Simulation summary

At the mBEEF level, a (001) slab of Ba$_{2}$Mg$_{2}$ScBi$_{4}$ in C2/m, No. 12 (t$_{film}$ = 21.6 Å) shows a density of states within about 0.2 eV of the Fermi level of 0.255 states/eV per atom. At the r2SCAN meta-GGA level, a (110) slab of TaCu in P4/nmm, No. 129 (t$_{film}$ = 7.9 Å) shows a density of states within about 0.2 eV of the Fermi level of 0.825 states/eV per atom.